Calculated properties

Ru(0001) (clean surface), surface Ru atom (bonded to 9 Ru, and to Ta of the adsorbate; level with the adsorbate-free surface's top heavy atom) beside intact adsorbed Ta(NMe2)5, adsorbate coverage of 0.99 per nm²
functional: r2SCAN on r2SCAN+rVV10 geometries
remark: at best metastable, as a reacted form is lower
Bader atomic charge q(Ru) in the electronic ground state: -0.26 e
final-state Bader charge of Ru, including the core-hole charge: -0.52 e

clean RuAl(110) slab, surface Ru atom (bonded to 6 Al and 4 Ru, and to O of the adsorbate; level with the adsorbate-free surface's top heavy atom; one of 4 alike) beside reacted H2O2 (split into 2 × OH (on Al and Ru)), adsorbate coverage of 1.00 per nm²
functional: r2SCAN on r2SCAN+rVV10 geometries
remark: other products may be lower
Bader atomic charge q(Ru) in the electronic ground state: -1.50 e
final-state Bader charge of Ru, including the core-hole charge: -1.38 e